{"compound": "free-standing (101) slab of tetragonal (P42/nmc) Hf0.5Zr0.5O2 with 5 cation layers", "system": "indexed on a 3.6 × 3.6 × 5.2 Å cell, Hf and Zr in alternate planes, with 4 × (O replaced by NH) on each face per 45 Å² cell", "method": "r²SCAN+rVV10", "remark": "not checked against measurements; sensitive to the arrangement of H", "average bond length of 4-fold coordinated N at the surface with the higher vacuum level [angstrom]": 2.12, "average Bader charge of N bonded to 4 cations at the surface with the higher vacuum level [e]": -1.67, "mean bond distance of NH2 bridging 2 cations on the side with the higher vacuum level [angstrom]": 2.34, "average Bader charge q(NH2) at sites with 2 nearest-neighbour cations on the face of higher vacuum level [e]": -0.66, "average bond length of 3-fold coordinated O at the surface with the higher vacuum level [angstrom]": 2.15, "average Bader charge of O bonded to 3 cations at the surface with the higher vacuum level [e]": -1.34}